compound  case  method  remark  ionization potential (IP) at the face with the higher vacuum level [eV]  ionization energy of the surface with the lower vacuum level [eV]  electron affinity (EA) at the higher-vacuum-level face [eV]  EA (lower-vacuum-level face) [eV]  calculated band-gap energy (counting any surface states) [eV]
a free-standing (10-10) film of 4 cation layers cut from hexagonal (P-3m1) La2O3  indexed on a 3.9 × 3.9 × 6.1 Å cell, bare  HSE06 on r2SCAN+rVV10 geometries  not checked against measurements; it may have no barrier to the lower form; only metastable; the k-mesh can miss a band edge  5.58  5.55  1.47  1.44  4.11